Simulation summary

Task: estimate the LAK on r2SCAN geometries result for an H atom (neighbours Zn at 1.71 Å (which has 3 O), In at 1.91 Å (4 O); nearest O at 2.50 and 2.57 Å) at an O vacancy holding one H (charge 0; as H on metal; the missing O was bonded to 3 In and 1 Zn; nearest metals In at 2.1 Å, Zn at 2.3 Å, In at 2.5 Å, In at 2.8 Å and Ga at 3.0 Å) in am-InGaZnO$_{4}$ (remark: a learned potential made the glass; this form is never the stable one in HSE06).
Answer: s-orbital spin population in the atom's PAW sphere 0.001 electrons

Q: What does transition-state theory on HSE06-D3(BJ)//r2SCAN+rVV10 give for the reaction O-H* + GeCl4 → O-GeCl3* + HCl on a-SiO$_{2}$ with a surface OH coverage of 4.1 per nm² (1.45 nm² supercell, gas pressure 10 Pa) (remark: not checked against measurements; one patch of a glass that a learned potential made; the slab has a lower form)?
A: The −k$_{B}$ d ln k$_{des}$/d(1/T) of the gaseous product at 250 °C is 0.28 eV and the log10 of the desorption rate constant of the gaseous product in s⁻¹ at 250 °C is 12.5.